Simulation summary

When interstitial H in TiFeCo2 (P4/mmm) is calculated with r2SCAN, the binding energy (BE) of one additional H atom is 0.02 eV, the ΔV_rel(H_i) is 2.5 Å^3, the change in total magnetic moment of the cell on adding one H atom is 0.83 Bohr magnetons and the net magnetic moment reduction caused by one added H atom is -0.83 Bohr magnetons.
When YMg5Zn14O(OH)20F19 (P1, #1) is calculated with derived from HSE06, and from the study of self-trapping (r²SCAN, with the carrier's self-interaction removed), with any spin-orbit correction, the theoretical bandgap with any SOC correction, minus the depth of the hole polaron level is 2.23 eV.
When Hf3TaSi4As4 (P4mm, #99) is calculated with r2SCAN, the enthalpy of formation is -0.70 eV atom⁻¹.
When MgWSiN4 (I-4, #82) is calculated with r2SCAN, the volume is 13.4 Å³/atom.
When Ga2SiS2 (R3m) is calculated with HSE06, the theoretical min. direct gap is 1.77 eV and the theoretical band gap with SOC is 1.70 eV.
When scandium disilicide (Cmcm, #63) is calculated with r2SCAN, the enthalpy of formation is -0.51 eV atom⁻¹.
When LiYGe (Pnma) is calculated with HSE06, the theoretical energy gap is 0.00 eV.
When Ba2YAlO5 (P21/m) is calculated with r²SCAN+U, at the ground state's structure, the estimated energy separation from the Ce³⁺ 5d state to the conduction band minimum is -0.14 eV.
When MnAlSi2 (P4/nmm, #129) (nonmagnetic calculation) is calculated with r2SCAN, the crystal density is 4.25 g/cm3, the E_coh is 3.92 eV atom⁻¹ and the electronic density of states at the Fermi level N(EF) is 0.252 per eV per atom.
When Sc4CoSb4(100) surface (P-43m, #215) is calculated with r2SCAN, the surface energy is 0.60 J/m².
When VBe3 (P63/mmc, #194) is calculated with r2SCAN, the crystal density is 3.49 g/cm3, the E_hull (compound itself excluded from the hull) is 120 meV atom⁻¹, the E_coh is 4.11 eV atom⁻¹ and the electronic density of states at the Fermi level N(EF) is 0.29 per eV per atom.
We ran r2SCAN on Ce2ThO6(110) surface (Immm, #71) and found that its E_vac − E_VBM is 6.39 eV.
We ran r2SCAN on ZrGaAlSi (I-4m2, #119) and found that its volume is 16.6 Å³/atom.
We ran rev-vdW-DF2 on rhodium diantimonide (P21/c, #14) and found that its enthalpy of formation is -0.42 eV atom⁻¹.
We ran r²SCAN+rVV10 on CsNaMoO4 (F-43m, #216) and found that its magnetic moment is 0.00 Bohr magnetons per atom.
We ran HSE06 on Ca2ScAlO5 (Pnma, #62) and found that its magnetic moment is 0.00 Bohr magnetons per atom.
When Mg8Hg3Al2Se12S2 (P-4m2, #115) is calculated with r²SCAN+rVV10, the bulk modulus B is 46 GPa.
When Zr3Fe4Ge2Si2 (Immm, #71) is calculated with r2SCAN, the largest local moment is 2.28 Bohr magnetons, the μ0M is 0.00 T, the spin polarization ratio at the Fermi energy (absolute value) is 0.00 % and the energy of the lowest non-ferromagnetic order relative to the ferromagnetic state is -10 meV per magnetic atom.
We ran r²SCAN+rVV10 on Nb4Mo10P7S14 (P-6, #174) and found that its volume is 17.0 Å³/atom.
When Zr2Ge2SbTe (P4/nmm, #129) is calculated with r2SCAN, the enthalpy of formation is -0.77 eV atom⁻¹.
When Ba7BiCu4Ir4O24 (Pc, #7) is calculated with r²SCAN+U, the volume is 13.3 Å³/atom.
When half-Heusler LiGaSn(100) surface is calculated with r2SCAN, the surface energy is 0.83 J/m².
We ran r2SCAN on potassium graphitide (Fddd, #70) and found that its bulk modulus B is 111 GPa.
When AgSi2P3 (Cmc21) is calculated with r²SCAN+rVV10, the crystal density is 3.69 g/cm3, the E_hull (compound itself excluded from the hull) is -7 meV atom⁻¹ and the E_coh is 4.06 eV atom⁻¹.
When In3AlSb2As2 (C2, #5) is calculated with r²SCAN+rVV10, the enthalpy of formation is -0.30 eV atom⁻¹.
When BaBi2O6(2-1-12) surface (P-31m, #162) is calculated with r2SCAN (remark: may be polar), the surface energy is 0.86 J/m².
When SmAgTe2 (Pnma, #62) is calculated with r²SCAN+rVV10, the crystal density is 7.44 g/cm3 and the E_hull (compound itself excluded from the hull) is 11 meV atom⁻¹.
We ran HSE06 on wurtzite beryllium telluride and found that its enthalpy of formation is -0.49 eV atom⁻¹.
We ran r2SCAN on Tl2Mg12Cd4InAlSe18 (Pm, #6) and found that its elastic modulus is 44 GPa.
When CaCu3O4 (Pm-3n, #223) is calculated with HSE06, the magnetic moment is 0.00 Bohr magnetons per atom.
We ran the study of doping limits (r²SCAN, against HSE06's band edges) on inverse spinel magnesium indate (Imma, #74) and found that its p-type doping limit relative to the valence band maximum is 2.04 eV and its n-type doping limit below the conduction band minimum is -0.70 eV.
We ran r2SCAN on CaReO4 (I41/a, #88) and found that its crystal density is 6.14 g/cm3 and its E_coh is 5.86 eV atom⁻¹.